Crystal; Case; Functional; Remark; Result
0.25 ML O(hcp)/Ru(0001)-(2×2); "surface Ru atom (bonded to 9 Ru, and to Cl of the adsorbate; 1.2 Å below the adsorbate-free surface's top heavy atom) beside intact adsorbed SiH2Cl2, coverage 0.99 per nm²"; r2SCAN ΔSCF on r2SCAN+rVV10 geometries; "its lab check passed, but had no case like this; at best metastable, as a reacted form is lower"; "Ru 3d5/2 binding energy (referenced to the Fermi level, calibrated to one measured line) 279.59 eV; XPS chemical shift of Ru 3d5/2 from the substrate component -0.40 eV; initial-state contribution to the Ru 3d5/2 core-level shift relative to the substrate peak -0.37 eV; Ru 3d5/2 XPS shift due to final-state effects, measured from the substrate's own peak -0.03 eV"
clean RuAl(110); "surface Ru atom (bonded to 6 Al and 4 Ru, and to Cl of the adsorbate; 0.2 Å above the adsorbate-free surface's top heavy atom; one of 4 alike) beside intact adsorbed HfCl4, coverage 1.00 per nm²"; RPBE ΔSCF on r2SCAN+rVV10 geometries; "its lab check passed, but had no case like this; its calibration, in a metal, may not carry over; at best metastable, as a reacted form is lower"; Ru 3d5/2 binding energy (referenced to the Fermi level, calibrated to one measured line) 278.88 eV